Computed values

Task: estimate the PBEsol result for the (100) surface of CrPd8 (I4/mmm) (4.1 Å film) (remark: not the ground state).
Answer: surface energy σ 2.1 J m-2

Task: estimate the PET-MAD-S 1.6 (machine-learned potential) result for the (100) surface of In2GaPSb2 (I-4m2) (4.4 Å film).
Answer: surface energy σ 0.4 J m-2

Task: estimate the r²SCAN result for the Ge3Se4(110) surface (C2/m) (d_slab = 10.7 Å).
Answer: surface energy σ 0.1 J m-2

Q: What does r²SCAN give for the Ac2S2Te(10-11) surface (P-3m1) (d_slab = 11.1 Å)?
A: The surface energy σ is 0.9 J m-2.

Q: What does r²SCAN give for the (11-20) surface of TiCo2P2 (P-3m1) (5.4 Å film)?
A: The surface energy σ is 2.1 J m-2.

Task: estimate the SevenNet-0 (machine-learned potential) result for the CaRhP(001) surface (P213) (d_slab = 12.3 Å).
Answer: surface energy σ 1.0 J m-2

Task: estimate the HSE03 result for the CoCu5Sn6(11-20) surface (R-3) (d_slab = 10.6 Å) (remark: doubtful: it includes the strain energy of another functional's geometry).
Answer: surface energy σ 1.0 J m-2

Q: What does PBEsol give for the Ag3Cu7(110) surface (Pmmm) (d_slab = 6.1 Å) (remark: doubtful: the cells may differ in a second way, such as a distortion that only some of them made, so their differences needn't come from the stated change)?
A: The surface energy σ is 1.5 J m-2.